alpha-gallium nitride, interstitial Ta, overall spin moment 1 μB when the defect charge is +4, 0 μB when it is +3, metastable arrangement when it is +3 | r2SCAN (remark: the same atoms are lower as another defect; this method missed its lab check) | transition level above valence band (+4/+3) 0.65 eV | transition level below conduction band (+4/+3) 1.71 eV
alpha-Al2O3 [R-3c], N on O's site next to a vacancy of O, net spin 1 μB at charge +2 and 0 μB at charge +1, in a metastable form at charge +1 | r2SCAN (remark: this method missed its lab check) | transition level above valence band (+2/+1) 1.28 eV | transition level below conduction band (+2/+1) 5.87 eV
c-silicon, Sb–Sb complex (Sb_Si–Sb_Si), spin magnetic moments of 0 and 1 μB in charge states +2 and +1, respectively | DD-r2SCAN (remark: the pair isn't bound at some charges; depends on the cell's size) | transition level above valence band (+2/+1) 0.85 eV | transition level below conduction band (+2/+1) 0.29 eV
monoclinic hafnium oxide, S–Ba complex (S_O–Ba_Hf), charge-state-specific ground-state geometry | DD-r2SCAN (remark: its two charges lie on unlike sites or axes; not checked against measurements) | transition level above valence band (0/-2) 3.18 eV | pressure coefficient of the transition level's height above the valence band (0/-2) 9 meV/GPa | pressure coefficient of the transition level's depth below the conduction band (0/-2) -1 meV/GPa
monoclinic zirconia, Y–F complex (Y_Zr–F_O), charge-state-specific ground-state geometry | DD-r2SCAN (remark: not checked against measurements) | transition level above valence band (0/-1) 5.67 eV | pressure coefficient of the transition level's height above the valence band (0/-1) 23 meV/GPa | pressure coefficient of the transition level's depth below the conduction band (0/-1) -21 meV/GPa